We ran PET-MAD-S 1.6 (machine-learned potential) on trigonal Se2TeZn3 (space group P3m1, no. 156) and found that its E_f is -0.75 eV per atom.
We ran MACE-MPA-0+D3(BJ) (machine-learned potential) on rhombohedral ordered Mg0.2Zn0.8Te (space group R3m, no. 160) and found that its E_f is -0.46 eV per atom.
When orthorhombic Mn-Cu-Bi compound MnCu7Bi4 (space group Amm2, no. 38) is calculated with SevenNet-l3i5 (machine-learned potential) (remark: doubtful: it relaxed to a cell whose proportions differ from the given one's by over 8%), the lowest Γ-point phonon frequency excluding acoustic modes (imaginary reported as negative) is 38.99 cm^-1.
We ran PET-OMAD-S (machine-learned potential) on rhombohedral C3Si7 (space group R3m, no. 160) ((0001)-plane biaxial strain: +1.5%, cell clamped out of plane) and found that its total energy per atom referenced to zero strain is 4.157 meV/atom and its avg. in-plane stress (+ = tension) is 3.269 GPa.
We ran GW (G0W0@PBE) on 3R-AlCuO2 and found that its calculated VBM–CBM gap is 2.99 eV.
We ran GGA-PBEsol on ZrNb2N3 (space group Immm) (+2% biaxial strain in the (001) plane, other dimensions held) and found that its density of states within about 0.2 eV of the Fermi energy is 0.417 states/eV per atom, its total energy per atom referenced to zero strain is 18.40 meV/atom and its avg. in-plane stress (+ = tension) is 13.14 GPa.
When tetragonal BiReSbSr (space group I4/mmm, no. 139) is calculated with GGA-PBEsol, the density of states within about 0.2 eV of the Fermi energy is 0.689 states/eV per atom.
We ran PET-MAD-S 1.6+D3(BJ) (machine-learned potential) on hexagonal TiO2 (titanium oxide) (space group P6_222, no. 180) (+1.5% [1-100]/[11-20] shear strain) and found that its total energy per atom referenced to zero strain is 0.219 meV/atom and its shear component of the stress tensor is 0.252 GPa.
When monoclinic HfTi2O6 (hafnium titanium oxide) (space group C2, no. 5) is calculated with GGA-PBEsol, the cell parameter a is 10.27 Å, the length of lattice vector b is 5.726 Å, the unit-cell parameter c is 6.385 Å, the mass density is 3.275 g cm⁻³, the mean nearest-neighbour distance is 1.821 Å and the lattice parameter β (conventional cell) is 90.91 deg.
When orthorhombic GeO4Te (space group Cmmm, no. 65) (lattice parameters set to TeSiO4 values) is calculated with PBE+D3, the calculated lowest direct bandgap is 1.507 eV.
When hexagonal P4Si3 (space group P6_3/m, no. 176) (pressure: 1.5 GPa) is calculated with PBE+D3(BJ), the average volume per atom is 21.0 A^3/atom.
We ran HSE on hexagonal MoReS4 (molybdenum rhenium sulfide) (space group P-6m2, no. 187) (pressure: 1 GPa) and found that its calculated VBM–CBM gap is 0.00 eV.
We ran GGA-PBE on a 2D sheet of VNbS4 (vanadium niobium sulfide) and found that its work function φ is 6.17 eV.
We ran GGA-PBEsol on rhombohedral ordered Hf0.4Zr0.6O2 (space group R-3m, no. 166) (pressure: 2 GPa) and found that its electron effective mass m* is 0.84 m_0.
When LiCuInS3 (space group Imm2) (at 3 GPa) is calculated with GGA-PBEsol, the density of states within about 0.2 eV of the Fermi energy is 0.353 states/eV per atom.
When rhombohedral ordered Sc0.5In0.5N (space group R-3m, no. 166) is calculated with PET-MAD-S 1.6 (machine-learned potential), the C44 is 89.90 GPa, the polycrystalline Poisson's ratio ν (Hill average) is 0.253, the isotropic aggregate V_P is 7.267 km/s, the polycrystalline shear wave velocity is 4.176 km/s and the Debye temperature Θ_D from the average sound velocity is 604.8 K.